First-principles data

According to ωB97X-D3(BJ), the gas-phase oxidative addition of CH<sub>3</sub>OH to CuI to form CuH(CH<sub>3</sub>O)I has a net charge on the Cu atom in reactant 1 by Hirshfeld partitioning of 0.36 e, an O–H bond length (reacting bond, second reactant) of 0.96 angstrom, a Mayer bond order (MBO) of the reactive O–H bond in the second reactant of 0.98 and a charge on the oxygen centre in the second reactant by Hirshfeld partitioning of -0.26 e.